Q: What does r2SCAN shifted to the HSE06 gap + spin-orbit coupling give for Ba3Ir2H12 in P-3m1, #164?
A: The refractive index at long wavelengths is 1.99, the electronic permittivity is 3.97, the refractive index at 589 nm is 2.04, the birefringence at long wavelengths is 0.016, the birefringence at 589 nm is 0.017 and the Abbe number is 26.

Task: estimate the r2SCAN+rVV10 result for Ag2BeSnTe4 in I-42m, #121.
Answer: absorption of a small sphere in water (400 to 700 nm) 5.8 μm²/μm³ and absorption of a small sphere in water (700 to 1350 nm) 2.6 μm²/μm³